Calculated properties

With r2SCAN meta-GGA, we obtain for tetragonal PtAlO4 [I41md] an elastic modulus c11 of 481 GPa, an elastic modulus c12 of 62.1 GPa, an elastic modulus c13 of 158 GPa, an elastic modulus c33 of 491 GPa, an elastic modulus c44 of 129 GPa and an elastic modulus c66 of 42.5 GPa. With r2SCAN meta-GGA, we obtain for tetragonal Cs2SrV4O12 [P4/mmm] an elastic modulus c11 of 98.3 GPa, an elastic modulus c12 of 33.3 GPa, an elastic modulus c13 of 33.4 GPa, an elastic modulus c33 of 81.4 GPa, an elastic modulus c44 of 22.4 GPa and an elastic modulus c66 of 21.9 GPa. With r2SCAN+rVV10, we obtain for monoclinic CrRhTe4 [P2/m] an elastic modulus c11 of 50.8 GPa, an elastic modulus c12 of 35.4 GPa, an elastic modulus c13 of 34.9 GPa, an elastic modulus c22 of 97.6 GPa, an elastic modulus c23 of 38.4 GPa and an elastic modulus c33 of 86.3 GPa. With r2SCAN meta-GGA, we obtain for orthorhombic NbCoRu2 [Amm2] an elastic modulus c44 of 70.3 GPa, an elastic modulus c55 of 88.6 GPa and an elastic modulus c66 of 106 GPa. Calculations on triclinic ordered Mg0.8Zn0.2In [P-1] with r2SCAN meta-GGA yield an elastic modulus c11 of 68.7 GPa, an elastic modulus c12 of 40.0 GPa, an elastic modulus c13 of 37.3 GPa, an elastic modulus c22 of 71.5 GPa, an elastic modulus c23 of 36.8 GPa and an elastic modulus c33 of 70.1 GPa. Calculations on monoclinic K2Cu3P4O12F4 [P21/c] with r2SCAN meta-GGA yield an elastic modulus c46 of 1.7 GPa. Calculations on cubic SrPt4Ge12 [Im-3] with r2SCAN meta-GGA yield an elastic modulus c11 of 159 GPa, an elastic modulus c12 of 87.2 GPa and an elastic modulus c44 of 8.5 GPa. Calculations on cubic Ni7Ge [Fm-3m] with r2SCAN meta-GGA yield an elastic modulus c11 of 292 GPa, an elastic modulus c12 of 168 GPa and an elastic modulus c44 of 127 GPa. Calculations on Nd2W2O7(TeO3)2 [P-1] with r2SCAN meta-GGA yield an elastic modulus c45 of 1.5 GPa, an elastic modulus c46 of 1.5 GPa and an elastic modulus c56 of -6.2 GPa. Calculations on BaCuScTe3 [Cmcm] with r2SCAN+rVV10 yield an elastic modulus c44 of 15.8 GPa, an elastic modulus c55 of 26.5 GPa and an elastic modulus c66 of 36.8 GPa. With r2SCAN meta-GGA, we obtain for tetragonal HoNi2P2 [I4/mmm] an elastic modulus c11 of 289 GPa, an elastic modulus c12 of 73.8 GPa, an elastic modulus c13 of 115 GPa, an elastic modulus c33 of 269 GPa, an elastic modulus c44 of 116 GPa and an elastic modulus c66 of 65.6 GPa. Calculations on monoclinic Pd5ZnAl6 [P2/m] with r2SCAN meta-GGA yield an elastic modulus c44 of 91.9 GPa, an elastic modulus c55 of 21.0 GPa, an elastic modulus c66 of 93.0 GPa, an elastic modulus c15 of -1.8 GPa, an elastic modulus c25 of 0.9 GPa and an elastic modulus c35 of -1.0 GPa.